Simulation summary

a-Fe-B-Y (23 at.% B and 13 at.% Y, balance Fe) by r²SCAN (remark: a learned potential made the glass) → harmonic phonon specific heat at 100 K 0.235 kJ/(kg K), harmonic phonon specific heat at 150 K 0.324 kJ/(kg K), harmonic phonon specific heat at 200 K 0.377 kJ/(kg K), harmonic phonon specific heat at 250 K 0.411 kJ/(kg K), harmonic phonon specific heat at room temperature 0.433 kJ/(kg K), harmonic phonon specific heat at 400 K 0.459 kJ/(kg K)
melt-quenched amorphous Ge-Se-As (31 at.% Se and 27 at.% As, balance Ge) by r²SCAN+rVV10 (remark: a learned potential made the glass) → harmonic phonon specific heat at 100 K 0.222 kJ/(kg K), harmonic phonon specific heat at 150 K 0.271 kJ/(kg K), harmonic phonon specific heat at 200 K 0.294 kJ/(kg K), harmonic phonon specific heat at 250 K 0.307 kJ/(kg K), harmonic phonon specific heat at room temperature 0.314 kJ/(kg K), harmonic phonon specific heat at 400 K 0.321 kJ/(kg K)
a-W-Al-Zr (21 at.% Al and 21 at.% Zr, balance W) by r²SCAN (remark: a learned potential made the glass) → harmonic phonon specific heat at 100 K 0.121 kJ/(kg K), harmonic phonon specific heat at 150 K 0.150 kJ/(kg K), harmonic phonon specific heat at 200 K 0.165 kJ/(kg K), harmonic phonon specific heat at 250 K 0.173 kJ/(kg K), harmonic phonon specific heat at room temperature 0.177 kJ/(kg K), harmonic phonon specific heat at 400 K 0.183 kJ/(kg K)
a-Mg-Zn-Au (27 at.% Zn and 3 at.% Au, balance Mg) by r²SCAN (remark: a learned potential made the glass) → harmonic phonon specific heat at 500 K 0.602 kJ/(kg K), harmonic phonon specific heat at 600 K 0.606 kJ/(kg K)
melt-quenched amorphous C:H (41 at.% H, mass density 1.718 g cm⁻³) by r²SCAN+rVV10 (remark: a learned potential made the glass) → harmonic phonon specific heat at 100 K 0.254 kJ/(kg K), harmonic phonon specific heat at 150 K 0.441 kJ/(kg K), harmonic phonon specific heat at 200 K 0.632 kJ/(kg K), harmonic phonon specific heat at 250 K 0.826 kJ/(kg K), harmonic phonon specific heat at room temperature 1.02 kJ/(kg K), harmonic phonon specific heat at 400 K 1.39 kJ/(kg K)
amorphous Si37Ge10Te53 by r²SCAN+rVV10 (remark: a learned potential made the glass) → harmonic phonon specific heat at 100 K 0.183 kJ/(kg K), harmonic phonon specific heat at 150 K 0.221 kJ/(kg K), harmonic phonon specific heat at 200 K 0.244 kJ/(kg K), harmonic phonon specific heat at 250 K 0.258 kJ/(kg K), harmonic phonon specific heat at room temperature 0.267 kJ/(kg K), harmonic phonon specific heat at 400 K 0.277 kJ/(kg K)
melt-quenched amorphous Se-Te-Ge (34 at.% Te and 26 at.% Ge, balance Se) by r²SCAN+rVV10 (remark: a learned potential made the glass) → harmonic phonon specific heat at 100 K 0.193 kJ/(kg K), harmonic phonon specific heat at 150 K 0.225 kJ/(kg K), harmonic phonon specific heat at 200 K 0.241 kJ/(kg K), harmonic phonon specific heat at 250 K 0.249 kJ/(kg K), harmonic phonon specific heat at room temperature 0.254 kJ/(kg K), harmonic phonon specific heat at 400 K 0.259 kJ/(kg K)
melt-quenched amorphous Sb-Se-Ge (31 at.% Se and 15 at.% Ge, balance Sb) by r²SCAN+rVV10 (remark: a learned potential made the glass) → harmonic phonon specific heat at 500 K 0.244 kJ/(kg K), harmonic phonon specific heat at 600 K 0.244 kJ/(kg K)
melt-quenched amorphous S-Ge (35 at.% Ge, balance S) by r²SCAN+rVV10 (remark: a learned potential made the glass) → harmonic phonon specific heat at 500 K 0.514 kJ/(kg K), harmonic phonon specific heat at 600 K 0.522 kJ/(kg K)
melt-quenched amorphous Se-As (13 at.% As, balance Se) by r²SCAN+rVV10 (remark: a learned potential made the glass) → harmonic phonon specific heat at 500 K 0.312 kJ/(kg K), harmonic phonon specific heat at 600 K 0.314 kJ/(kg K)
melt-quenched amorphous Al-Na-O (cation ratio Al:Na = 65:35) by r²SCAN+rVV10 (remark: a learned potential made the glass) → harmonic phonon specific heat at 100 K 0.326 kJ/(kg K), harmonic phonon specific heat at 150 K 0.503 kJ/(kg K), harmonic phonon specific heat at 200 K 0.645 kJ/(kg K), harmonic phonon specific heat at 250 K 0.759 kJ/(kg K), harmonic phonon specific heat at room temperature 0.847 kJ/(kg K), harmonic phonon specific heat at 400 K 0.969 kJ/(kg K)
amorphous Sn39In22Zn22Al17 oxide by r²SCAN+rVV10 (remark: a learned potential made the glass) → harmonic phonon specific heat at 100 K 0.176 kJ/(kg K), harmonic phonon specific heat at 150 K 0.262 kJ/(kg K), harmonic phonon specific heat at 200 K 0.330 kJ/(kg K), harmonic phonon specific heat at 250 K 0.381 kJ/(kg K), harmonic phonon specific heat at room temperature 0.419 kJ/(kg K), harmonic phonon specific heat at 400 K 0.468 kJ/(kg K)
amorphous Ge40Ga26Se34 by r²SCAN+rVV10 (remark: a learned potential made the glass) → harmonic phonon specific heat at 100 K 0.221 kJ/(kg K), harmonic phonon specific heat at 150 K 0.272 kJ/(kg K), harmonic phonon specific heat at 200 K 0.297 kJ/(kg K), harmonic phonon specific heat at 250 K 0.310 kJ/(kg K), harmonic phonon specific heat at room temperature 0.318 kJ/(kg K), harmonic phonon specific heat at 400 K 0.326 kJ/(kg K)
melt-quenched amorphous Bi-Al-Zn-O (cation ratio Bi:Al:Zn = 63:24:13) by r²SCAN+rVV10 (remark: a learned potential made the glass) → harmonic phonon specific heat at 500 K 0.326 kJ/(kg K), harmonic phonon specific heat at 600 K 0.335 kJ/(kg K)
amorphous As44Ge20Se36 by r²SCAN+rVV10 (remark: a learned potential made the glass) → harmonic phonon specific heat at 500 K 0.322 kJ/(kg K), harmonic phonon specific heat at 600 K 0.324 kJ/(kg K)
amorphous La36Si34Al30 oxynitride with 15% N by r²SCAN+rVV10 (remark: a learned potential made the glass) → harmonic phonon specific heat at 100 K 0.195 kJ/(kg K), harmonic phonon specific heat at 150 K 0.290 kJ/(kg K), harmonic phonon specific heat at 200 K 0.366 kJ/(kg K), harmonic phonon specific heat at 250 K 0.427 kJ/(kg K), harmonic phonon specific heat at room temperature 0.475 kJ/(kg K), harmonic phonon specific heat at 400 K 0.543 kJ/(kg K)